Computed values

rev-vdW-DF2 run on bare Ir(111), ordered monolayer of the phosphonic acid C11H26NO3P (R-PO(OH)2 → RPO3H* + ½ H2, R = 11-aminoundecyl) (remark: not checked against measurements; a thicker slab probably binds a little more strongly; a small difference, which magnifies errors) finished: reaction energy per additional molecule as coverage goes from 3.93 to 4.49 nm⁻² (negative if favourable) = -2.1 eV, reaction energy per additional molecule as coverage goes from 4.49 to 5.24 nm⁻² (negative if favourable) = -1.3 eV